First-principles data

Crystal, Symmetry, Method, Rigidity modulus [GPa], Modulus of elasticity in tension [GPa]
Hf₂Ru₂Rh₄B, I4/mmm, r²SCAN, 128, 329